formula	symmetry	case	functional	remark	calculated band-gap energy [eV]	experimental value
LuBi2O4Cl	P4/mmm, no. 123	in the unit cell of SmBi2O4Cl	hybrid DFT (HSE06)	-	2.42	-
TaAsO5	P4/nmm, no. 129	uniaxially strained by -3.6% along [110], zero transverse strain	DSH	-	6.96	-
ZrNi6Si4	P-6m2, no. 187	-	HSE12s	-	0.00	-
Cs2K2Mg4SbAs3	I4mm, no. 107	-	WC	-	0.92	-
W3As4	I4/mmm	-	hybrid DFT (HSE06)	-	0.00	-
Ti2InC MAX phase	-	(10-10) in-plane biaxial strain of +1.2%	DFT (r2SCAN)	-	0.00	unstrained Ti2InC (P63/mmc): band gap = 0 eV (a metal, no gap)
Cu3AgBr4	P-43m, no. 215	-	r2SCANh	-	1.64	-
HfAu2	I4/mmm, no. 139	-	WC	-	0.00	-
CaAg2In	I4/mmm	-	hybrid DFT (HSE06)	-	0.00	-
CuHg2AlTe4	I-4, no. 82	-	DFT (PBEsol)	doubtful: the gap is so narrow that the bands may be crossed or inverted	0.10	-
Ga2AlP2Bi	I-4m2, no. 119	-	hybrid DFT (HSE06)	-	0.59	-
Ta10CoCu	C2/m, no. 12	-	DFT (r2SCAN)	-	0.00	-